First-principles data

Calculations on the (010) surface of orthorhombic ordered Hg$_{0.2}$Zn$_{0.8}$S$_{0.6}$Se$_{0.4}$ (Imm2) (7.9 Å thick film) with DFT-PBEsol yield a γ$_{surf}$ of 0.40 J/m². With DFT-HSE06, we obtain for the (100) surface of monoclinic ordered In$_{0.6}$Al$_{0.4}$As$_{0.2}$Sb$_{0.8}$ (C2) (14.9 Å thick film) a γ$_{surf}$ of 0.70 J/m². With DFT-PBEsol, we obtain for the (110) surface of cubic BaAgAlH$_{6}$ (F-43m) (5.4 Å thick film) a γ$_{surf}$ of 0.33 J/m². With rigid-ion Morse (force field), we obtain for the (001) surface of monoclinic TiGeO$_{4}$ (P2$_{1}$/c) (4.9 Å thick film) a γ$_{surf}$ of 1.82 J/m². With r2SCAN+SOC, we obtain for the (010) surface of NaO2Br (P21/c) (17.0 Å film) (remark: doubtful: it includes the strain energy of another functional's geometry) a γ$_{surf}$ of 0.18 J/m². Calculations on the (010) surface of Sc6ZnAl5 (Cmmm) (7.1 Å film) with r2SCAN+D3(BJ) yield a γ$_{surf}$ of 1.68 J/m². Calculations on the (11-20) surface of TiCuAl (P-6m2) (10.5 Å film) with HSEsol (remark: doubtful: it includes the strain energy of another functional's geometry) yield a γ$_{surf}$ of 2.12 J/m². Calculations on the (001) surface of orthorhombic RhPt$_{3}$In (Cmcm) (5.9 Å thick film) with HSE12 (remark: doubtful: it includes the strain energy of another functional's geometry) yield a γ$_{surf}$ of 1.89 J/m².